Simulation summary

hexagonal WMoS2Se2 (space group P-6m2) (-3.6% biaxial strain in the (0001) plane, other dimensions held) was studied in rev-vdW-DF2, where its mean nearest-neighbour distance equals 2.455 Å, its shortest S nearest-neighbour distance equals 2.405 Å and its maximum distance from S to its first-shell neighbors equals 2.405 Å.
hexagonal MoSiC2 (space group P63mc) (+2% biaxial strain in the (0001) plane, other dimensions held) was studied in DFT-PBE, where its mean nearest-neighbour distance equals 1.964 Å, its shortest Si nearest-neighbour distance equals 1.920 Å and its maximum distance from Si to its first-shell neighbors equals 1.972 Å.
Within DFT-PBEsol, hexagonal Mg2Ti3O8 (space group P63mc) (+1.5% uniaxial strain along [0001], other dimensions held) is found to have a mean nearest-neighbour distance of 1.952 Å, a shortest Mg nearest-neighbour distance of 1.965 Å and a maximum distance from Mg to its first-shell neighbors of 2.123 Å.
hexagonal KSn2AsBr2 (space group P-6m2) (+2.4% shear strain between [0001] and [11-20]) was studied in DFT-PBEsol, where its mean nearest-neighbour distance equals 3.042 Å, its shortest Sn nearest-neighbour distance equals 2.927 Å and its maximum distance from Sn to its first-shell neighbors equals 3.353 Å.
PtNiGe2 (space group Pmc21) (+2.4% uniaxial strain along [010], other dimensions held) was studied in DFT-PBEsol, where its mean nearest-neighbour distance equals 2.409 Å, its shortest Ge nearest-neighbour distance equals 2.394 Å and its maximum distance from Ge to its first-shell neighbors equals 2.933 Å.
A 2D form of copper gallium telluride was studied in DFT-PBEsol, where its mean nearest-neighbour distance equals 2.486 Å, its distance between the outermost atomic planes equals 4.242 Å, its a equals 4.105 Å and its average Cu-site bond length (4 nearest neighbors) equals 2.426 Å.
Within PBE+D3(BJ), rhombohedral Ga2TeSe (space group R3m) is found to have a mean nearest-neighbour distance of 2.513 Å, an a of 3.937 Å, a cell parameter along the c axis of 24.15 Å and an average Ga-site bond length (4 nearest neighbors) of 2.548 Å.
B2 CoFe (space group Pm-3m) (+3% uniaxial strain along [111], other dimensions held) was studied in DFT-PBEsol, where its mean nearest-neighbour distance equals 2.432 Å, its shortest Fe nearest-neighbour distance equals 2.432 Å and its maximum distance from Fe to its first-shell neighbors equals 2.497 Å.
Within DFT-PBE, rhombohedral KLiBr3 (space group R3c) (on the lattice of KAgBr3) is found to have a mean nearest-neighbour distance of 2.893 Å and an average Li-site bond length (6 nearest neighbors) of 2.693 Å.
tetragonal MnFe2Pd3 (space group P4/mmm) (on the lattice of MnFe2Ni3) was studied in DFT-PBE, where its mean nearest-neighbour distance equals 2.519 Å and its average Pd-site bond length (12 nearest neighbors) equals 2.524 Å.
Within DFT-PBE, D022 VPt3 (space group I4/mmm) (on the lattice of VAl3) is found to have a mean nearest-neighbour distance of 2.664 Å and an average Pt-site bond length (12 nearest neighbors) of 2.758 Å.
C11b niobium disilicide (space group I4/mmm) (+1% biaxial strain in the (001) plane, other dimensions held) was studied in DFT (LDA), where its mean nearest-neighbour distance equals 2.685 Å, its shortest Nb nearest-neighbour distance equals 2.689 Å and its maximum distance from Nb to its first-shell neighbors equals 2.717 Å.
monoclinic Hf5Ti3N8 (space group C2/m) (+5.4% shear strain between [010] and [001]) was studied in DFT-PBEsol, where its mean nearest-neighbour distance equals 2.149 Å, its shortest Ti nearest-neighbour distance equals 2.133 Å and its maximum distance from Ti to its first-shell neighbors equals 2.224 Å.
A 2D form of hafnium dibromide was studied in DFT-r2SCAN, where its mean nearest-neighbour distance equals 2.750 Å, its distance between the outermost atomic planes equals 4.143 Å, its a equals 3.422 Å, its unit-cell parameter b equals 6.390 Å and its average Hf-site bond length (10 nearest neighbors) equals 2.943 Å.
In2AlAs3 (space group P3m1) (on the lattice of In2AlP3) was studied in DFT-PBEsol, where its mean nearest-neighbour distance equals 2.455 Å and its average As-site bond length (4 nearest neighbors) equals 2.488 Å.
Within DFT-PBEsol, cubic cesium lead fluoride (+1% uniaxial strain along [001], other dimensions held) is found to have a mean nearest-neighbour distance of 2.606 Å, a shortest Pb nearest-neighbour distance of 2.402 Å and a maximum distance from Pb to its first-shell neighbors of 2.426 Å.
tetragonal Mg2SnPBr3 (space group P4/mmm) (on the lattice of Mg2SnPCl3) was studied in DFT (LDA), where its mean nearest-neighbour distance equals 2.667 Å and its average Br-site bond length (4 nearest neighbors) equals 2.674 Å.
orthorhombic Ga2AlP3 (space group Imm2) (on the lattice of Ga2AlAs3) was studied in DFT-PBE, where its mean nearest-neighbour distance equals 2.482 Å and its average P-site bond length (4 nearest neighbors) equals 2.488 Å.
Within DFT-PBEsol, orthorhombic-I HfO2 (space group Pbca) (+1.6% biaxial strain in the (100) plane, other dimensions held) is found to have a mean nearest-neighbour distance of 2.107 Å, a shortest O nearest-neighbour distance of 2.065 Å and a maximum distance from O to its first-shell neighbors of 2.225 Å.
rhombohedral NaVS2 (space group R-3m) (on the lattice of NaVSe2) was studied in DFT-PBEsol, where its mean nearest-neighbour distance equals 2.627 Å and its average S-site bond length (3 nearest neighbors) equals 2.497 Å.
A 2D form of TiSSe (+2% biaxial strain in its plane) was studied in DFT-PBEsol, where its mean nearest-neighbour distance equals 2.455 Å, its distance between the outermost atomic planes equals 2.915 Å, its shortest S nearest-neighbour distance equals 2.400 Å and its maximum distance from S to its first-shell neighbors equals 2.400 Å.
CdHgAsI (space group R3m) (+2.25% biaxial strain in the (11-20) plane, other dimensions held) was studied in DFT-PBE, where its mean nearest-neighbour distance equals 2.721 Å, its shortest I nearest-neighbour distance equals 3.075 Å and its maximum distance from I to its first-shell neighbors equals 3.419 Å.
Within DFT-PBEsol, a 2D form of MnFeP2Te6 is found to have a mean nearest-neighbour distance of 2.493 Å, a distance between the outermost atomic planes of 3.281 Å, an a of 6.657 Å and an average distance from the Te site to its first coordination shell of 2.533 Å.
Within DFT-PBEsol, a 2D form of ZrSnS4 (on the lattice of TiSnS4) is found to have a mean nearest-neighbour distance of 2.522 Å, a distance between the outermost atomic planes of 3.050 Å and an average Zr-site bond length (6 nearest neighbors) of 2.542 Å.